DFT results

According to DFT (PBE), ordered In₀.₅Ga₀.₅As [P3m1] (ε_biax = -2% in the (101̄0) plane) has an energy relative to the unstrained cell of 7.917 meV/atom and a mean in-plane stress, positive in tension of -2.352 GPa. At the rigid-ion Morse (force field) level, GeSi₂O₆ [C222] (uniaxially strained by -0.8% along [001]) shows an energy relative to the unstrained cell of 0.260 meV/atom and a uniaxial stress, positive in tension of -0.683 GPa. According to CHGNet 0.3.0 (machine-learned potential), Nb₂CN [Pm] (-3% equibiaxial strain in (100), other strain components zero) has an energy relative to the unstrained cell of 37.66 meV/atom and a mean in-plane stress, positive in tension of -19.28 GPa. According to DFT (PBEsol), TaKO₃ [Pm3̄m] (ε_biax = -3.6% in the (001) plane) has an energy relative to the unstrained cell of 60.24 meV/atom and a mean in-plane stress, positive in tension of -22.64 GPa. At the SevenNet-l3i5 (machine-learned potential) level, Zn₂HfBa [P4/mmm] (uniaxially strained by -2% along [110]) (remark: doubtful: it relaxed to a cell whose proportions differ from the given one's by over 8%) shows an energy relative to the unstrained cell of 2.607 meV/atom and a uniaxial stress, positive in tension of -1.697 GPa. At the PET-OMat-S (machine-learned potential) level, Hf₂S [P6₃/mmc] (ε_biax = +0.5% in the (112̄0) plane) shows an energy relative to the unstrained cell of 0.743 meV/atom and a mean in-plane stress, positive in tension of 1.198 GPa. At the PET-MAD-S 1.6 (machine-learned potential) level, In2Ga3PSb4 [R3m] (-1% biaxial strain in the (10-10) plane) shows an energy relative to the unstrained cell of 1.796 meV/atom and a mean in-plane stress, positive in tension of -0.977 GPa. At the DFT-LDA level, MgTl₃ [P6₃/mmc] (uniaxially strained by -3% along [112̄0]) shows an energy relative to the unstrained cell of 0.907 meV/atom and a uniaxial stress, positive in tension of -0.424 GPa. According to MACE-MPA-0 (machine-learned potential), a free-standing 2D crystal of HfSSe (+1.6% uniaxial strain along the shortest lattice vector) has an energy relative to the unstrained cell of 2.125 meV/atom and a uniaxial stress, positive in tension of 1.048 N/m. At the PET-OMat-S (machine-learned potential) level, ordered In₀.₅Al₀.₅N [P3m1] (+4.5% equibiaxial strain in (0001), other strain components zero) shows an energy relative to the unstrained cell of 52.02 meV/atom and a mean in-plane stress, positive in tension of 12.69 GPa. At the PBE+D3(BJ) level, ordered GaTe₀.₂₅Se₀.₂₅S₀.₅ [P3m1] (ε_biax = +0.8% in the (0001) plane) shows an energy relative to the unstrained cell of 0.943 meV/atom and a mean in-plane stress, positive in tension of 0.858 GPa. According to PBE+D3(BJ), brucite-type H₂CdO₂ (ε_biax = +1% in the (0001) plane) has an energy relative to the unstrained cell of 0.801 meV/atom and a mean in-plane stress, positive in tension of 1.413 GPa.